Computed values

GGA-PBEsol predicts that a La_Ba center (10-fold site) in barium vanadium oxide Ba3VO5 [I4/mcm, no. 140] (1 in 12) has a near-Fermi-level density of states (DOS, window half-width ≈ 0.4 eV) of 0.311 states/eV per atom, a degree of spin polarisation around EF of 73.03 %, a net μ_spin per cell of 4.998 μ_B and a largest on-site spin moment of 0.794 μ_B.

LDA gives a (110) thin film of intermetallic MnNi2Al3 (about 8 Å thick, with Zn for the outermost Al) a workfunction of 4.85 eV.

GGA-PBEsol gives a neutral S vacancy (site 4 of 6) in MgCd4HgS6 [Cm] (36-atom cell) a calculated widest gap in the density of states around EF of 1.669 eV and a calculated energy separation between the highest filled and lowest empty states of 1.669 eV.

GGA-PBEsol gives the (110) surface of Nb2Au3 [I4/mmm] (6.1 Å film) a near-Fermi-level density of states (DOS, window half-width ≈ 0.2 eV) of 0.816 states/eV per atom.

r²SCAN predicts that intermetallic ScZrCoZn [F-43m, no. 216] has a near-Fermi-level density of states (DOS, window half-width ≈ 0.4 eV) of 0.702 states/eV per atom.

PBEsol+DMFT gives Ba2MnZn2As2O2 [I4/mmm] a maximum PM-phase persistent d-shell moment of 4.675 μ_B and a largest instantaneous d-shell magnetic moment of 4.707 μ_B.

vdW-DF-C09 predicts that a (100) slab of intermetallic Au2Ag [Pnma, no. 62] (5.8 Å film) (remark: doubtful: the k-mesh, or the interpolation on it, may be too coarse) has a workfunction of 4.72 eV.

r2SCAN+rVV10 predicts that a (110) slab of intermetallic Mn4CoAl5 [P4/mmm, no. 123] (7.8 Å film) has a near-Fermi-level density of states (DOS, window half-width ≈ 0.2 eV) of 0.519 states/eV per atom and a largest on-site spin moment of 3.827 μ_B.

HSE06 gives a (100) slab of intermetallic TiRhPtZn [I-4m2, no. 119] (6.0 Å film) a calculated Eg of 0.00 eV.

HISS predicts that the (110) surface of Co4ZnGa3 [P4/mmm] (4.0 Å film) has a near-Fermi-level density of states (DOS, window half-width ≈ 0.2 eV) of 0.202 states/eV per atom, a degree of spin polarisation around EF of 16.94 % and a largest on-site spin moment of 1.863 μ_B.

HSE06 predicts that the (100) surface of Mo2CoB2 [Immm] (7.9 Å film) has a calculated Eg of 0.00 eV.

r²SCAN predicts that a (110) slab of intermetallic Au5Ag4Al [P4/mmm, no. 123] (4.2 Å film) has a nearest-neighbor distance averaged over all atoms of 2.767 Å, a film thickness (nucleus to nucleus) of 2.704 Å and a shortest interatomic distance d_min of 2.582 Å.